Task: estimate the HISS result for the point defect Vac<sub>P</sub><sup>0</sup> in a sheet of ZrP<sub>2</sub>O<sub>6</sub>F<sub>2</sub> (33-atom cell).
Answer: calculated widest gap near the Fermi level 3.718 eV, calculated gap between filled and empty levels 3.718 eV, net spin moment of the cell 1 μB and largest spin moment on one atom 0.411 μB